First-principles data

[ωB97M-V//r²SCAN+rVV10] F2 on the fully Si–H terminated Si(110) surface, coverage 0.80 per nm², reacted: split into 2 × F (on Si), 1 F-F bond opened (remark: not checked against measurements): energy of reactive adsorption from the gas phase, negative for exothermic adsorption = -7.77 eV